Formula  Symmetry  Case  Method  Remark  Result  measured
Ga3PAs2  I-4m2  -  r²SCANh  -  calculated smallest direct gap 1.905 eV  -
IrPd  P4/mmm  -  PBEsol  -  resistivity ρ at 300 K 7.9 μΩ cm  -
CoAg₅  Cmmm  -  r2SCAN  not the ground state  density 10.03 g/cm^3; average nearest-neighbor distance ⟨d_NN⟩ 2.805 Å; cell parameter a 3.921 Å; lattice constant b 12.28 Å; c-axis length 4.115 Å; mean bond length between the Co site and its 12 nearest neighbours 2.840 Å  -
WCoP  P6̄2m  -  PBEsol  -  volume per atom 11.9 Å3/atom  -
L10 CoFe  P4/mmm  -  PBEsol+SOC  -  net magnetization 0.19 Bohr magnetons per atom  CoFe (phase not stated): saturation moment per atom 2.4 μB (293 K)
AgZn2InO4  I-42m  -  SevenNet-0 (machine-learned potential)  -  softest optical mode frequency at q = 0 (negative if unstable) 55.20 cm^-1  -
AuPd₂Sn₂Sb  R3̄m  -  LDA  doubtful  electronic DOS in a window of about ±0.2 eV centered on the Fermi energy 0.441 states/eV per atom  -
Ta2GaC MAX phase  P63/mmc  +2.4% biaxial strain in the (0001) plane  SevenNet-l3i5 (machine-learned potential)  without LO-TO splitting  highest phonon wavenumber at q = 0 (without LO–TO splitting) 565 cm^-1  -
ZrIrCuZn  I4̄m2  -  r2SCAN  -  electronic DOS in a window of about ±0.2 eV centered on the Fermi energy 0.509 states/eV per atom; mean Fermi speed 3.381 10⁵ m/s; polarization-averaged intraband plasma energy 3.211 eV; in-plane Drude plasma frequency 3.348 eV; unscreened plasma frequency along c 2.920 eV; direction-averaged ρλ 18.61 10⁻¹⁶ Ω m²  -
Zr₆WPt  I4/mmm  -  HSE06  without LO-TO splitting  highest phonon wavenumber at q = 0 (without LO–TO splitting) 211 cm^-1  -
MgLaNi₂Si₂  P3̄m1  -  PBEsol  -  compression modulus 110 GPa  -
CdS  R3m  -  r²SCAN+D4  -  static k value 8.8  CdS (P63mc): static permittivity 9.53 (300 K, for longitudinal acoustic mode)
LiYPdGe  F4̄3m  -  SevenNet-0 (machine-learned potential)  -  compression modulus 85 GPa  -
Al₅B₂P₂As₅  R3m  -  PET-MAD-S 1.6 (machine-learned potential)  -  volume per atom 19.6 Å3/atom  -
HfNbN₂  Pmm2  -  PBEsol  -  calculated band gap 0.00 eV  -
TaVSn  Imma  -  LDA  -  volume per atom 16.8 Å3/atom  -
Al₃InN₄  P4̄3m  -  r²SCAN+D4  -  mean high-frequency relative permittivity 4.863; direction-averaged n(0) 2.205; double refraction (n_e − n_o) 0.000  -
LuAlO₃  P2₁/m  -  PET-OMAD-S (machine-learned potential)  without LO-TO splitting  highest phonon wavenumber at q = 0 (without LO–TO splitting) 752 cm^-1  -
Ag₂Cu₂TiS₄  I4̄2m  -  r2SCAN  -  formation energy from the elements -0.70 eV/atom  -
YGe₂  P6/mmm  -  HSE06  -  softest optical mode frequency at q = 0 (negative if unstable) 57.89 cm^-1  -
K₄ZnSb₂  R3̄m  (101̄0)-plane biaxial strain: -1%  r2SCAN  -  softest optical mode frequency at q = 0 (negative if unstable) 24.47 cm^-1; mean high-frequency relative permittivity 4.688; direction-averaged n(0) 2.165  -
ZrSn₂S₄Se₂  P3m1  P = 1 GPa  r²SCAN+D3(BJ)  without LO-TO splitting  highest phonon wavenumber at q = 0 (without LO–TO splitting) 354 cm^-1  -
BaCdOPo  P6₃mc  -  PET-MAD-S 1.6 (machine-learned potential)  without LO-TO splitting  highest phonon wavenumber at q = 0 (without LO–TO splitting) 489 cm^-1  -
CaYCdAg  F4̄3m  -  r2SCAN  -  formation energy from the elements -0.33 eV/atom  -